Computed values

Sc4GaAl3N8 (R3m) by DFT (PBEsol) (remark: without LO-TO splitting) -> top optical phonon 736 cm⁻¹
Ti2Cd (I4/mmm), on the lattice of Ti2Ir by BEEF-vdW (remark: without LO-TO splitting) -> top optical phonon 336 cm⁻¹